DFT results

Ru4NiPt3Al8 (I4/mmm)
functional: SevenNet-l3i5 (machine-learned potential)
G_Hill: 41.37 GPa
aggregate Young's modulus Y (VRH): 115.4 GPa
highest phonon frequency at q = 0 for the cell used in the calculation: 442.6 1/cm
ΔH_mix relative to RuPtAl₂ (P4/mmm) and RuNiAl₂ (P4/mmm): 1.841 meV/atom
isotropic Poisson ratio (VRH): 0.395
v_L (polycrystal): 4.976 km s⁻¹